DFT results

Task: estimate the r2SCAN+rVV10 result for the etch step H(g) → H (on its neighbour Si), with the surface's Si-Si parted (the first reaction of H• near the Si-Si back bond of (*Si)2(*SiF)SiF) on (2×1) Si(100) with F on every dimer atom, one each (1.18 nm^2 surface supercell).
Answer: length of the newly formed Si-H bond in the product 1.52 Å